gaseous VMe2, name: dimethylvanadium / ωB97M-V//ωB97X-D3(BJ) / ground-state spin multiplicity: 4
gaseous Si(O)(NH2)3 / ωB97M-V//ωB97X-D3(BJ) / ground-state spin multiplicity: 2
gaseous IrO2H⁻, anion of: hydridodioxoiridium / ωB97M-V//ωB97X-D3(BJ) / ground-state spin multiplicity: 2
gaseous N2O, name: nitrous oxide / ωB97M-V//ωB97X-D3(BJ) / ground-state spin multiplicity: 1
gaseous Cr(CO)5(thf), thf: tetrahydrofuran / ωB97M-V//PBE0-D3(BJ) / ground-state spin multiplicity: 1
gaseous PbF2 / ωB97M-V//PBE0-D3(BJ) / ground-state spin multiplicity: 1
gaseous ReO2F2⁻, anion of: difluorodioxorhenium / ωB97M-V//ωB97X-D3(BJ) / ground-state spin multiplicity: 1
gaseous NiCl2(NCMe), name: (acetonitrile)dichloronickel / ωB97M-V//ωB97X-D3(BJ) / ground-state spin multiplicity: 3
gaseous Mo(EtCp)2H2 / ωB97M-V//PBE0-D3(BJ) / ground-state spin multiplicity: 1
gaseous Y(OMe)2⁻, anion of: dimethoxoyttrium / ωB97M-V//ωB97X-D3(BJ) / ground-state spin multiplicity: 1
gaseous GaCl(AsH3), name: (arsine)chlorogallium / ωB97M-V//ωB97X-D3(BJ) / ground-state spin multiplicity: 1
gaseous Ru(CO), name: carbonylruthenium / ωB97M-V//ωB97X-D3(BJ) / ground-state spin multiplicity: 3